formula & space group & case & method & E_exf (HSE06+MBD-FI) [meV/Å^2] \\
\hline
3R-NbSe2 & R3m & scheme: MBD-FI, parts: layers & HSE06+MBD-FI (on r2SCAN+rVV10's structures) & 21.3 \\